With r²SCAN, we obtain for MnCo2Fe3 in P-3m1, No. 164 (+2% biaxial strain in the (10-10) plane) a calculated band gap of 0.00 eV.
Calculations on PbMgCu4 in P-6m2, No. 187 (at 10 GPa) with GGA-PBE yield a calculated band gap of 0.00 eV.
Calculations on GeF2 in P212121, No. 19 with PBE0@PBE yield a calculated band gap of 5.91 eV.
With GGA-PBEsol, we obtain for GeSc2Te4 in I-4m2 (remark: doubtful: the gap is so narrow that the bands may be crossed or inverted) a calculated band gap of 0.08 eV.
With HSE06@PBE, we obtain for monoclinic Ga2S3 in Cc a calculated band gap of 2.93 eV. When it is measured, the band gap is 3.2 eV.
Calculations on an isolated sheet of ordered In0.5Ga0.5Se with GGA-PBEsol yield a calculated band gap of 1.68 eV.
Calculations on Ti2SnPb3O9 in Pmm2, No. 25 with HSE (remark: doubtful: the step to a band edge, which was taken from another method's bands, may not hold here) yield a calculated band gap of 3.46 eV.
Calculations on Pt3Al in Pm-3m with LAK yield a calculated band gap of 0.00 eV.
Calculations on Sn3MgO4 in P4mm, No. 99 with HSE06@PBE yield a calculated band gap of 1.71 eV.
With HSE, we obtain for ordered Al0.5Ga0.5As in Pmn21, No. 31 a calculated band gap of 1.82 eV.
Calculations on MnGe3S2Se2 in Imm2, No. 44 (+3% biaxial strain in the (001) plane) with GGA-PBE yield a calculated band gap of 0.00 eV.
With GGA-PBEsol, we obtain for SnSrO3 in P3m1, No. 156 (on the lattice of SrCeO3) a calculated band gap of 0.00 eV. Measurements on unstrained SnSrO3 (orthorhombic perovskite, Pnma) find a band gap of 4.27 eV (indirect).